{"compound": "Mg2Cd2Zn2Se5S", "space_group": "C2", "method": "optB88-vdW", "me* [m_0]": 0.12}